First-principles data

* wurtzite AlN (space group P63mc), Ge on Al's site next to Si on Al's site, charge +1, spin 1/2, about Cs symmetry, nucleus: Al with 4 N at 1.88 to 1.90 Å, 3.16 Å from the atom with the most spin, mean of 2 alike: PBEsol on HSE06 geometries (remark: this charge is never the stable one; the sign means little, as η is near 1) quadrupole coupling eQVzz/h of ²⁷Al -2.23 MHz
* hafnium zirconate (space group Pc), complex of an Al-on-Zr substitution and a F-on-O substitution (Al_{Zr}–F_{O}), polar orthorhombic phase, Hf and Zr in alternate (001) planes, charge +1, spin 1/2, on the O site with 2 Hf and 1 Zr at a mean 2.11 Å, about C1 symmetry, nucleus: Al with 5 O at 1.87 to 1.97 Å, part of the defect, 1.89 Å from the atom with the most spin: PBEsol on HSE06 geometries (remark: a lower, rearranged state exists) quadrupole coupling eQVzz/h of ²⁷Al 10.6 MHz, net spin on the atom (in its Voronoi cell) -0.008 electrons
* sapphire (aluminium oxide), complex of a Ge-on-Al substitution and a Zr-on-Al substitution (Ge_{Al}–Zr_{Al}), charge -1, spin 1/2, about C3 symmetry, nucleus: Al with 6 O at 1.85 to 1.98 Å, 4.75 Å from the atom with the most spin, mean of 3 alike: PBEsol on HSE06 geometries quadrupole coupling eQVzz/h of ²⁷Al 2.19 MHz, net spin on the atom (in its Voronoi cell) 0.002 electrons